Calculated properties

## third transition state in the aqueous oxidation of the Si-Si bond of SiH2(OH)-SiH3 (a cluster model of silicon) by H2O2 with HCl, 3 further explicit waters, etchant at 1 mol/L, its parts already together, multistep oxidation; at this point: 2 Si-O bonds form, Si-Si breaks, O-O breaks and H transfer
B3LYP-D4/C-PCM results
Si-Si distance (bond to the leaving group): 2.460 Å
magnitude of the imaginary frequency: 564 cm-1
Si-O distance (forming bond): 2.885 Å
angle between the forming bond and the bond to the leaving group: 98 degrees

## third intermediate in the aqueous cleavage of the Si-Si bond of SiH(NH2)2-SiH3 (a cluster model of silicon-rich nitride) by water, 3 further explicit waters, in pure water, associative path; at this point: adduct
B3LYP-D4/C-PCM results
Si-Si distance (bond to the leaving group): 2.448 Å

## second transition state in the aqueous oxidation of the Si-Si bond of SiF3-SiH2PH2 (a cluster model of phosphorus-doped silicon) by H2O2, 3 further explicit waters, etchant at 1 mol/L, multistep oxidation; at this point: H transfer
B3LYP-D4/C-PCM results
Si-Si distance (bond to the leaving group): 2.352 Å
magnitude of the imaginary frequency: 467 cm-1

## second transition state in the aqueous cleavage of the Si-Si bond of SiF3-Si(SiH3)2GeH3 (a cluster model of SiGe) by F⁻, 3 further explicit waters, etchant at 1 mol/L, associative path; at this point: Si-O forms
B3LYP-D4/C-PCM results
Si-Si distance (bond to the leaving group): 2.367 Å
magnitude of the imaginary frequency: 60 cm-1
Si-O distance (forming bond): 2.656 Å
angle between the forming bond and the bond to the leaving group: 81 degrees

## third transition state in the aqueous cleavage of the Si-Si bond of SiH2(OH)-SiH3 (a cluster model of silicon) by water (helped by NH3), 3 further explicit waters, etchant at 1 mol/L, associative path; at this point: H transfer
B3LYP-D4/C-PCM results
Si-Si distance (bond to the leaving group): 4.033 Å
magnitude of the imaginary frequency: 1046 cm-1

## the third transition state in the aqueous cleavage of the Si-Si bond of Si(OH)3-SiF3 (a cluster model of silicon) by OH⁻, 3 further explicit waters, etchant at 1 mol/L, associative path; at this point: 2 H transfers
B3LYP-D4/C-PCM results
Si-Si distance (bond to the leaving group): 4.338 Å
magnitude of the imaginary frequency: 372 cm-1

## earliest first-order saddle point in the aqueous OH⁻ cleavage of the Si-Si linkage of SiF<sub>3</sub>-Si(OH)<sub>3</sub>, a cluster representing silicon, 3 further explicit waters, etchant at 1 mol/L, associative path; at this point: Si-O forms and 2 H transfers
B3LYP-D4/C-PCM results
Si-Si distance (bond to the leaving group): 2.346 Å
magnitude of the imaginary frequency: 991 cm-1
Si-O distance (forming bond): 1.897 Å
angle between the forming bond and the bond to the leaving group: 91 degrees

## the second transition state in the aqueous oxidation of the Si-Si bond of SiH(OH)2-SiH3 (a cluster model of silicon) by H2O2 with F⁻, 3 further explicit waters, etchant at 1 mol/L, its parts already together, multistep oxidation; at this point: Si-O forms, Si-Si breaks, O-O breaks and 2 H transfers
B3LYP-D4/C-PCM results
Si-Si distance (bond to the leaving group): 2.473 Å
magnitude of the imaginary frequency: 346 cm-1

## second transition state of Si-Si bond rupture in SiH<sub>2</sub>(SiH<sub>3</sub>)-SiH<sub>3</sub>, modelling silicon, by OH⁻(aq), 4 further explicit waters, etchant at 1 mol/L, associative path; at this point: Si-Si breaks
B3LYP-D4/C-PCM results
Si-Si distance (bond to the leaving group): 3.685 Å
magnitude of the imaginary frequency: 55 cm-1

## the intermediate in the aqueous oxidation of the Si-Si bond of SiHF2-SiH3 (a cluster model of silicon) by peracetic acid with HF, 3 further explicit waters, etchant at 1 mol/L, its parts already together, multistep oxidation; at this point: adduct
B3LYP-D4/C-PCM results
Si-Si distance (bond to the leaving group): 2.351 Å
Si-O distance (new bond): 1.919 Å
angle between the new bond and the bond to the leaving group: 93 degrees

## second transition state in the aqueous cleavage of the Si-Si bond of SiH3-SiH3 (a cluster model of silicon) by HF2⁻, no further explicit waters, etchant at 1 mol/L, associative path; at this point: Si-Si breaks and H transfer
B3LYP-D4/C-PCM results
Si-Si distance (bond to the leaving group): 2.604 Å
magnitude of the imaginary frequency: 235 cm-1

## the third intermediate in the aqueous cleavage of the Si-Si bond of SiH(SiH3)2-SiH3 (a cluster model of silicon) by F⁻, 4 further explicit waters, etchant at 1 mol/L, associative path; at this point: with the bond broken and a new group on the center
B3LYP-D4/C-PCM results
Si-Si distance (bond to the leaving group): 4.440 Å

## the second intermediate in the aqueous cleavage of the Si-Si bond of SiF3-SiH3 (a cluster model of silicon) by OH⁻ with N(CH3)4⁺, 3 further explicit waters, etchant at 1 mol/L, its parts already together, associative path; at this point: with the bond broken and a new group on the center
B3LYP-D4/C-PCM results
Si-Si distance (bond to the leaving group): 4.390 Å
Si-O distance (new bond): 1.573 Å
angle between the new bond and the bond to the leaving group: 79 degrees

## the first intermediate in the aqueous cleavage of the Si-Si bond of SiF3-SiH2SiH3 (a cluster model of silicon) by F⁻, 3 further explicit waters, etchant at 1 mol/L, associative path; at this point: adduct
B3LYP-D4/C-PCM results
Si-Si distance (bond to the leaving group): 2.344 Å

## the second transition state in the aqueous cleavage of the Si-Si bond of SiF3-SiH2PH2 (a cluster model of phosphorus-doped silicon) by OH⁻, 3 further explicit waters, etchant at 1 mol/L, associative path; at this point: Si-Si breaks
B3LYP-D4/C-PCM results
Si-Si distance (bond to the leaving group): 3.183 Å
magnitude of the imaginary frequency: 148 cm-1

## third transition state in the aqueous cleavage of the Si-Si bond of Si(SiH3)2(OH)-SiH3 (a cluster model of silicon) by NH3, 3 further explicit waters, etchant at 1 mol/L, associative path; at this point: H transfer
B3LYP-D4/C-PCM results
Si-Si distance (bond to the leaving group): 3.951 Å
magnitude of the imaginary frequency: 1008 cm-1